interstitial C at the asymmetric 35.4° grain boundary (1 -4 1)/(-11 -4 5) (Σ27) in bcc W, site ranked 41 of 77 from the most stable by a learned potential, 0.78 solute atoms per nm² by GGA-PBEsol (remark: not checked against measurements) => segregation energy from its most stable site in bulk W (negative if bound) -0.99 eV